According to GGA-PBEsol, the orthorhombic NbCuCs2Se4(100) surface (space group Fddd) (7.1 Å thick) has an E_surf of 0.85 J/m².